With r2SCAN, we obtain for PdZn2Zr3 (P4/mmm) a density of states N(E) averaged over approximately E_F ± 0.2 eV of 0.787 states/eV per atom, a Hill shear modulus of 28.68 GPa, a Hill Young's modulus E_H of 79.84 GPa, a C11 of 138.8 GPa, a C12 of 114.5 GPa and a C13 of 113.5 GPa.
With PBEsol, we obtain for FeNi4Pd (F-43m) a density of states N(E) averaged over approximately E_F ± 0.2 eV of 1.168 states/eV per atom, a DOS spin polarization near E_F of -47.82 %, a Hill shear modulus of 96.03 GPa, a Hill Young's modulus E_H of 249.3 GPa, a C11 of 315.4 GPa and a C12 of 150.8 GPa.
Calculations on Au2Nb3 (I4/mmm) (biaxially strained by +2.4% in the (001) plane) with PBEsol yield a density of states N(E) averaged over approximately E_F ± 0.2 eV of 0.656 states/eV per atom, a strain energy E_s of 17.86 meV per atom and a mean in-plane stress σ_∥ (positive = tensile) of 6.736 GPa.
With PBEsol, we obtain for Co4MgSe3Te2 (P1) a density of states N(E) averaged over approximately E_F ± 0.2 eV of 0.810 states/eV per atom, a DOS spin polarization near E_F of 2.30 % and a maximum local spin moment of 0.525 μB.
With r2SCAN, we obtain for Cr6N (P-31m) a density of states N(E) averaged over approximately E_F ± 0.2 eV of 1.079 states/eV per atom.
Calculations on CaPd2Sn (R-3m) (+3% uniaxial strain parallel to [1-100]) with PBEsol yield a density of states N(E) averaged over approximately E_F ± 0.2 eV of 0.492 states/eV per atom, an average v_F of 6.988 10⁵ m/s, a strain energy E_s of 5.440 meV per atom and a uniaxial normal stress (compression negative) of 2.971 GPa.
With HSE12s, we obtain for ZrGaInAl (Pmmm) a density of states N(E) averaged over approximately E_F ± 0.2 eV of 0.452 states/eV per atom and an average v_F of 6.782 10⁵ m/s.
Calculations on Hf5Se (C2/m) with r2SCAN yield a density of states N(E) averaged over approximately E_F ± 0.2 eV of 0.912 states/eV per atom.
Calculations on Ga4N3As (P3m1) (+1.5% biaxial strain in the (10-10) plane) with AM05 yield a density of states N(E) averaged over approximately E_F ± 0.2 eV of 0.114 states/eV per atom.
With LAK, we obtain for AgAlLaSr (F-43m) a density of states N(E) averaged over approximately E_F ± 0.2 eV of 0.711 states/eV per atom and an average v_F of 3.917 10⁵ m/s.
Calculations on NiTi2 (I4/mcm) with HSE06 yield a density of states N(E) averaged over approximately E_F ± 0.2 eV of 0.705 states/eV per atom.
With rSCAN, we obtain for CdHgNiRh (F-43m) a density of states N(E) averaged over approximately E_F ± 0.2 eV of 0.286 states/eV per atom and an average v_F of 6.323 10⁵ m/s.